DFT results

Calculations on Cr12SnSi3 [Fm-3] with DFT-LDA (remark: doubtful: it includes the strain energy of another functional's geometry) yield a mixing energy relative to Cr3Si and Cr3Sn in the Pm-3n structure of 8.511 meV atom⁻¹.